DFT results

| Crystal | Symmetry | System | Method | Remark | Result |
|---|---|---|---|---|---|
| Ag4 Se4 Ti1 | No. 121 | - | DFT-LDA | - | E_form -0.26 eV atom⁻¹ |
| WSeTe | - | sheet | optB88-vdW | doubtful | CBM depth below vacuum 4.23 eV |
| S2 Se1 Zn3 | No. 146 | - | DFT (PBEsol) | - | E_form -0.75 eV atom⁻¹ |
| Ag1 Ir1 | No. 123 | SL with (m, n) = (1, 1) | TPSS | doubtful | DOS within ~0.4 eV of EF 1.355 states/eV per atom |